Calculated properties

- fluorinated monoclinic HfO2(-111) surface (18.3 F/nm²), Cl atom (bonded to Al, and to Hf of the surface) of intact adsorbed AlCl3, coverage 0.76 per nm²: PBEsol ΔSCF on r²SCAN+rVV10 geometries (remark: its lab check passed, but had no case like this; the surface is metastable, as it has a lower form; a bond of the surface opens) BE(Cl 2p3/2) relative to E_vac of the surface prior to adsorption (single-line experimental calibration) 206.51 eV